Computed values

[DD-RSH-CAM] alpha-AlF₃, Cu atom occupying an Al lattice site (Cu_Al) (remark: this charge state isn't settled): nearest-neighbour Cu–F distance, charge state -1 = 1.89 Å, off-center displacement of Cu (charge state -1) = 0.00 Å, nearest-neighbour Cu–F distance, charge state -2 = 2.07 Å, off-center displacement of Cu (charge state -2) = 0.00 Å